## CrNbO6Sr2 (C2/m), +2% uniaxial strain parallel to [010]
PET-OMat-S+D3(BJ) (machine-learned potential) results
remark: not the ground state
strain energy E_s: 3.545 meV/atom
uniaxial stress σ (positive in tension): 4.538 GPa

## Sn2O3 (R-3), +1.2% biaxial strain in the (0001) plane
DFT (LDA) results
remark: doubtful: it relaxed to a cell whose proportions differ from the given one's by over 8%
strain energy E_s: 2.466 meV/atom
average in-plane stress (σ_xx + σ_yy)/2 (tensile > 0): 2.026 GPa

## FH2K2Rb (I4/mmm), biaxially strained by -0.75% in the (001) plane
DFT (LDA) results
strain energy E_s: 0.423 meV/atom
average in-plane stress (σ_xx + σ_yy)/2 (tensile > 0): -0.511 GPa

## AuInNiSn (P3m1), biaxially strained by +0.75% in the (11-20) plane
HSEsol+SOC results
remark: doubtful
strain energy E_s: 0.822 meV/atom

## Mo2STe3 (P-3m1), -2% biaxial strain in the (0001) plane
r²SCAN+rVV10 results
strain energy E_s: 11.01 meV/atom
average in-plane stress (σ_xx + σ_yy)/2 (tensile > 0): -3.860 GPa

## Ga2TeS (P63mc), +2.4% biaxial strain in the (0001) plane, other dimensions held
DFT (LDA) results
strain energy E_s: 9.502 meV/atom
average in-plane stress (σ_xx + σ_yy)/2 (tensile > 0): 2.479 GPa

## CaO2 (calcium peroxide) (Immm), biaxially strained by -2.25% in the (100) plane
DFT (PBEsol) results
strain energy E_s: 7.252 meV/atom
average in-plane stress (σ_xx + σ_yy)/2 (tensile > 0): -3.954 GPa

## CaFe2O4-type strontium indate, -1.2% uniaxial strain parallel to [001]
DFT (PBEsol) results
strain energy E_s: 1.058 meV/atom
uniaxial stress σ (positive in tension): -2.119 GPa

## H6NaRuY (F-43m), -2.4% biaxial strain parallel to (111), zero out-of-plane strain
vdW-DF3-opt2 results
strain energy E_s: 6.499 meV/atom
average in-plane stress (σ_xx + σ_yy)/2 (tensile > 0): -4.695 GPa

## ringwoodite (magnesium orthosilicate), +3% strain along the [111] axis, no transverse cell relaxation
DFT (PBEsol) results
strain energy E_s: 8.626 meV/atom
uniaxial stress σ (positive in tension): 10.09 GPa

## PtS (P42/mmc), -3% biaxial strain in the (100) plane
MS-PBEl results
strain energy E_s: 35.26 meV/atom
average in-plane stress (σ_xx + σ_yy)/2 (tensile > 0): -10.48 GPa

## SrPbSn2O6 (R3), -0.8% uniaxial strain along [0001]
DFT (PBEsol) results
strain energy E_s: 0.219 meV/atom
uniaxial stress σ (positive in tension): -0.588 GPa

## stannite CZGSe, +3.6% shear deformation between [001] and [100]
DFT (r2SCAN) results
strain energy E_s: 3.680 meV/atom
stress in shear: 1.506 GPa

## GeLi2PbS3Se (Cm), biaxially strained by +2% in the (010) plane
DFT (r2SCAN) results
strain energy E_s: 3.501 meV/atom
average in-plane stress (σ_xx + σ_yy)/2 (tensile > 0): 1.222 GPa

## wurtzite-derived Mg2N3P, +2% biaxial strain parallel to (100), zero out-of-plane strain
PET-MAD-S 1.6 (machine-learned potential) results
strain energy E_s: 9.087 meV/atom
average in-plane stress (σ_xx + σ_yy)/2 (tensile > 0): 6.530 GPa

## PtMn (P4/mmm), -1.6% uniaxial strain along [001]
DFT (r2SCAN) results
strain energy E_s: 1.428 meV/atom
uniaxial stress σ (positive in tension): -1.698 GPa

## GaBP2 (R3m), +1.5% biaxial strain in the (10-10) plane
DFT (PBEsol) results
strain energy E_s: 5.482 meV/atom
average in-plane stress (σ_xx + σ_yy)/2 (tensile > 0): 3.852 GPa

## GeSi2 (P-3m1), biaxially strained by +3% in the (0001) plane
Tersoff (force field) results
strain energy E_s: 22.86 meV/atom
average in-plane stress (σ_xx + σ_yy)/2 (tensile > 0): 5.605 GPa

## Au4Al3 (I4/mmm), +1.8% shear strain between [110] and [001]
EAM (force field) results
remark: doubtful: it relaxed to a cell whose proportions differ from the given one's by over 8%
strain energy E_s: 0.518 meV/atom
stress in shear: 0.524 GPa

## CGaOY (R-3m), -4.5% strain along the [1-100] axis, no transverse cell relaxation
DFT (r2SCAN) results
strain energy E_s: 29.05 meV/atom
uniaxial stress σ (positive in tension): -15.72 GPa

## TaAs (tantalum arsenide) (I41md), +1.5% shear deformation between [001] and [110]
DFT (r2SCAN) results
strain energy E_s: 1.075 meV/atom
stress in shear: 1.296 GPa

## BiCoZr (F-43m), +2% strain along the [110] axis, no transverse cell relaxation
PET-MAD-S 1.6 (machine-learned potential) results
strain energy E_s: 4.869 meV/atom
uniaxial stress σ (positive in tension): 3.903 GPa

## AlAs2Ga3P2 (Fmm2), +5.4% shear deformation between [010] and [001]
TM results
strain energy E_s: 11.30 meV/atom
stress in shear: 3.199 GPa

## kesterite-type CZTSe, +1% biaxial strain parallel to (100), zero out-of-plane strain
DFT (r2SCAN) results
strain energy E_s: 1.961 meV/atom
average in-plane stress (σ_xx + σ_yy)/2 (tensile > 0): 1.326 GPa

## A15 V3Pt (Pm-3n), +0.75% uniaxial strain along [110]
MEAM (force field) results
strain energy E_s: 0.323 meV/atom
uniaxial stress σ (positive in tension): 0.986 GPa

## tellurantimony (antimony tritelluride), +1.2% shear deformation between [11-20] and [0001]
DFT (LDA) results
strain energy E_s: 0.593 meV/atom
stress in shear: 0.500 GPa

## CGeSn6 (P3m1), +2.4% biaxial strain parallel to (0001), zero out-of-plane strain
PET-MAD-S 1.6 (machine-learned potential) results
strain energy E_s: 9.833 meV/atom
average in-plane stress (σ_xx + σ_yy)/2 (tensile > 0): 2.197 GPa

## ZnAlBO4 (I-4), -1.6% biaxial strain in the (001) plane
vdW-DF3-opt1 results
strain energy E_s: 3.116 meV/atom
average in-plane stress (σ_xx + σ_yy)/2 (tensile > 0): -2.854 GPa

## CdAs2 (cadmium diarsenide) (I4122), -2.4% strain along the [110] axis, no transverse cell relaxation
DFT (PBEsol) results
strain energy E_s: 3.918 meV/atom
uniaxial stress σ (positive in tension): -1.968 GPa

## cubic mercuric telluride (F-43m), +3% strain along the [111] axis, no transverse cell relaxation
PET-OMat-S (machine-learned potential) results
strain energy E_s: 6.821 meV/atom
uniaxial stress σ (positive in tension): 1.843 GPa

## LiC2HO2 (P-1), -1.5% uniaxial strain along [100]
PET-MAD-S 1.6 (machine-learned potential) results
strain energy E_s: 0.418 meV/atom
uniaxial stress σ (positive in tension): -0.808 GPa

## MgO2Zn (R3m), -4.5% strain along the [11-20] axis, no transverse cell relaxation
DFT (r2SCAN) results
strain energy E_s: 17.85 meV/atom
uniaxial stress σ (positive in tension): -10.84 GPa